Simulation summary

Formula & Space group & System & Method & Result \\
\hline
antifluorite Mg2Ge & - & Zn dopant on a Mg site, 1 in 16 & DFT (PBE) & a 6.398 Å; average distance from the dopant site to its 4 nearest neighbors 2.747 Å; relative change in volume per atom -1.010 % \\
Ba-Al compound BaAl4 & I4/mmm, tetragonal & neutral missing Al atom (4-fold site), 25-atom cell & PBE+D4 & electronic density of states near the Fermi level (within about 0.4 eV) 0.329 states/eV per atom \\